Simulation summary

Within r2SCAN+rVV10, a T-phase (P4mm) PbTiO$_3$ (001) layer between two grounded Rh (001) contacts (16 cation planes thick, ending in TiO2 below and PbO above, fcc Rh strained to fit the film, abrupt single-domain model, polarized away from the top interface, at the interface that the polarization points toward) (remark: not checked against measurements) is found to have an areal density of contacts between oxygen in the film and rhodium in the electrode of 13.3 per nm², a shortest O(film)–Rh(electrode) distance of 2.11 angstrom, an interatomic distance averaged over O(film)···Rh(electrode) contacts of 2.11 angstrom, an areal density of contacts between titanium in the film and rhodium in the electrode of 26.6 per nm², a shortest Ti(film)–Rh(electrode) distance of 2.72 angstrom and an interatomic distance averaged over Ti(film)···Rh(electrode) contacts of 2.72 angstrom.